Q: What does r²SCAN give for CsAlAsH (space group P3m1)?
A: The average volume per atom is 24.8 Å³ per atom.

Task: estimate the PET-OMat-S (machine-learned potential) result for Co3PtCu4 intermetallic (space group P2/m, No. 10) ((001) biaxial strain, ε = -1.6%).
Answer: average volume per atom 12.0 Å³ per atom

Task: estimate the r²SCAN result for Pd2In3 intermetallic (space group P-3m1, No. 164) ((10-10) biaxial strain, ε = -1%).
Answer: average volume per atom 19.9 Å³ per atom

Q: What does PET-MAD-S 1.6 (machine-learned potential) give for Ti4RhCu (space group Cmmm)?
A: The average volume per atom is 15.3 Å³ per atom.

Task: estimate the MACE-MPA-0 (machine-learned potential) result for strontium gold germanide (SrAuGe2) (space group Cmcm, No. 63).
Answer: average volume per atom 23.8 Å³ per atom

Q: What does PET-MAD-S 1.6 (machine-learned potential) give for La2Zn2Cu intermetallic (space group C2/m, No. 12) (remark: doubtful: it relaxed to a cell whose proportions differ from the given one's by over 8%)?
A: The average volume per atom is 23.2 Å³ per atom.

Q: What does r²SCAN give for tantalum zirconium cobalt silicide (TaZrCoSi2) (space group C2/m, No. 12)?
A: The average volume per atom is 14.9 Å³ per atom.

Q: What does r²SCAN give for Nb8Cr intermetallic (space group I4/mmm, No. 139)?
A: The average volume per atom is 17.3 Å³ per atom.